Computed values

[DFT-HSE06] Ga₂BP₃ in Cm, (010) surface, 10.9 Å thick layer: ionization energy = 5.6 eV
[rev-vdW-DF2] TaMo₂B₂ in P4/mbm: density of electronic states g(E) within roughly 0.4 eV on either side of the Fermi level = 0.471 states/eV per atom
[HLE17] YRhPdZn in F-43m, (110) surface, 6.8 Å thick layer: work function Φ = 3.9 eV
[DFT-PBEsol] Hf₆PtTe₂ in P-62m: density of electronic states g(E) within roughly 0.2 eV on either side of the Fermi level = 0.532 states/eV per atom, polycrystalline shear modulus in the Voigt-Reuss-Hill approximation = 58.88 GPa, E_Hill = 155.0 GPa, C11 = 220.4 GPa, C12 = 103.1 GPa, C13 = 107.2 GPa
[DFT-r2SCAN] Hf₂Mo₃Si₄ in P2₁/c, (100) surface, 12.5 Å thick layer: specific surface energy = 2.0 J/m²
[r²SCAN+rVV10] Mn3P in Cmcm, (001) surface, 8.6 Å film (remark: not the ground state; doubtful: it includes the strain energy of another functional's geometry): specific surface energy = 1.5 J/m²
[DFT-r2SCAN] Nb₂CrIr₉ in P4/mmm, neutral Nb vacancy (VNb), vs. pure elements, 48 atoms/cell: E_f = 4.6 eV
[MS-PBEl] Ca₄InSb in P4/mmm: density of electronic states g(E) within roughly 0.2 eV on either side of the Fermi level = 0.327 states/eV per atom
[DFT-HSE06] ZrGa2Al3 in C2/c, (001) surface, 15.6 Å film: work function Φ = 4.0 eV
[DFT-HSE06] Pd₃Ni₅Ge₄ in Pm, Cu dopant on a Pd site (CuPd) (site 1 of 3), substitution level 1/6: density of electronic states g(E) within roughly 0.4 eV on either side of the Fermi level = 0.328 states/eV per atom
[DD-RSH-CAM+SOC] stannite-type Cu₂CdSiTe₄, Se dopant on a Te site (SeTe), substitution level 1/16: calculated largest energy gap near the Fermi level = 1.161 eV, calculated gap between the highest occupied and lowest unoccupied levels = 1.161 eV
[DFT-r2SCAN] MgLa₂Y in P4mm, neutral La-on-Mg antisite defect (LaMg), 32-atom simulation cell: average displacement of first-nearest-neighbor atoms away from the defect site = 0.043 Å, largest atomic shift in the host crystal = 0.227 Å
[r²SCAN+rVV10] YNi₂In in P6₃/mmc, (10-10) surface, 3.8 Å thick layer: density of electronic states g(E) within roughly 0.2 eV on either side of the Fermi level = 0.702 states/eV per atom
[DFT-PBEsol] Be₂HgZnS₄ in Cm, (010) surface, 7.3 Å thick layer: ionization energy = 6.1 eV
[r²SCAN+SOC] Mg₂Rh₂Si in P4/mbm, (100) surface, 12.1 Å thick layer: density of electronic states g(E) within roughly 0.2 eV on either side of the Fermi level = 0.533 states/eV per atom
[PBEsol+DMFT] NbCl₃I in C2/m, Te dopant on a Cl site (TeCl) (2-fold site), substitution level 1/18: largest lasting magnetic moment of any d shell in the paramagnetic regime = 0.612 μB, largest unscreened (instantaneous) d-shell local moment = 1.646 μB
[DFT-HSE06] Cd₅Zn₃Se₆Te₂ in R3m: calculated largest energy gap near the Fermi level = 0.638 eV, calculated gap between the highest occupied and lowest unoccupied levels = 0.638 eV
[DFT-PBEsol] ScAlN2 in P3m1, (11-20) surface, 6.6 Å film: conduction band minimum below the vacuum level = 2.2 eV
[PET-OMat-S (machine-learned potential)] In4PAs2Sb in P-42m, neutral Sb-on-P antisite, 32-atom cell, from the pure elements: E_f = 0.2 eV
[DFT-r2SCAN] Ca₃SiO in Pm-3m, P dopant on a Si site (PSi), substitution level 1/7: substitutional energy = -0.8 eV
[r²SCAN+SOC] Nb₆CrGa₂ in P31m, Cd dopant on a Ga site (CdGa), substitution level 1/6: density of electronic states g(E) within roughly 0.4 eV on either side of the Fermi level = 0.844 states/eV per atom
[DFT-r2SCAN] GaAl₆P₃As₄ in P-1, neutral As vacancy (VAs) (next to 4 Al and 2 Ga), 28-atom simulation cell: average displacement of first-nearest-neighbor atoms away from the defect site = 0.185 Å, largest atomic shift in the host crystal = 0.248 Å
[r²SCAN+rVV10] ordered Zr₀.₅Ti₀.₅Se₂ in P2/m, Sc dopant on a Zr site (ScZr), substitution level 1/4: density of electronic states g(E) within roughly 0.4 eV on either side of the Fermi level = 0.194 states/eV per atom
[DFT-HSE06] PdGaAl in I4mm, (100) surface, 8.3 Å film: density of electronic states g(E) within roughly 0.2 eV on either side of the Fermi level = 0.226 states/eV per atom